Simulation summary

[HISS] monoclinic Ga2O3, Hg_Ga, gallium site having 6 oxygen neighbours, mean distance 2.00 Å, excess of spin-up over spin-down worth 1 μB at charge 0 and 0 μB at charge -1 (remark: the host also self-traps holes; from an extrapolated curve; such barriers missed their lab check, and real ones can be far lower): classical barrier for hole capture at charge state -1 (configuration-coordinate diagram) = 0.29 eV